{"formula": "bare NiSi(010), in the setting Pnma, whose b is the shortest axis", "case": "surface Ni atom (bonded to 5 Si, and to C and Al of the adsorbate; 0.2 Å above the adsorbate-free surface's top heavy atom) beside intact adsorbed AlMe3, coverage 0.89 per nm²", "xc": "PBEsol ΔSCF on r2SCAN+rVV10 geometries", "remark": "its lab check passed, but had no case like this; the thin slab distorts; the surface is metastable, as it has a lower form; at best metastable, as a reacted form is lower", "Ni 2p3/2 relative binding energy (substrate line set to zero) [eV]": -0.69}